With DD-PBE0 on HSE06 geometries, we obtain for a vacancy of Ge next to interstitial H in rutile GeO2 [P42/mnm] (charge -2, spin 1/2, about Cs symmetry, nucleus: Ge with 6 O at 1.77 to 1.96 Å, 4.34 Å from the atom with the most spin) an e²qQ/h of ⁷³Ge of 20.4 MHz and an integrated spin magnetization in the atom's Voronoi volume of -0.001 electrons. Calculations on an oxygen self-interstitial neighboring a germanium atom occupying a silicon lattice site in alpha-quartz silica (charge +1, spin 1/2, about C1 symmetry, nucleus: Ge with 4 O at 1.69 to 1.93 Å, part of the defect, 1.93 Å from the atom with the most spin) with r2SCAN on HSE06 geometries yield an e²qQ/h of ⁷³Ge of -84.3 MHz and an integrated spin magnetization in the atom's Voronoi volume of -0.004 electrons. Calculations on an oxygen vacancy defect neighboring a germanium atom occupying an aluminum lattice site in corundum (alumina) (charge -2, spin 1/2, about C1 symmetry, nucleus: Ge with 2 O at 2.13 to 2.41 Å and 2 Al at 2.34 to 2.36 Å, part of the defect and with the most spin) with DD-PBE0 on HSE06 geometries (remark: the sign means little, as η is near 1) yield an e²qQ/h of ⁷³Ge of 205 MHz. Calculations on a nitrogen vacancy defect neighboring a germanium atom occupying a silicon lattice site in β-silicon nitride [P6<sub>3</sub>/m, No. 176] (charge -2, spin 1/2, on the N site with 3 Si at a mean 1.74 Å, about Cs symmetry, nucleus: Ge with 3 N at 2.01 to 2.15 Å and 2 Si at 2.43 Å, part of the defect and with the most spin) with PBEsol on HSE06 geometries yield an e²qQ/h of ⁷³Ge of 47.2 MHz and an integrated spin magnetization in the atom's Voronoi volume of 0.305 electrons.